Simulation summary

Compound, Symmetry, Theory, Result, measured
Sr₂TaO₄, #139, MS-B86bl, N(E) within ~0.2 eV of E_F 0.373 states/eV per atom, -
VNb2CN2, P-3m1, GGA-PBEsol, V/N 10 Å³/atom, -
TiCr₂AlC₂, #194, PET-OMat-S (machine-learned potential), polycrystalline shear modulus in the Voigt-Reuss-Hill approximation 119.1 GPa; E_Hill 285.1 GPa; single-crystal elastic constant C11 311.8 GPa; single-crystal elastic constant C12 69.81 GPa; single-crystal elastic constant C13 92.29 GPa; single-crystal elastic constant C33 277.8 GPa, "shear modulus = 133 GPa (ceramic), Young's modulus = 315 GPa (ceramic)"
PbH3Cl, Cmc21, LDA (VWN), hole effective mass (harmonic mean over directions) 1.663 m0, -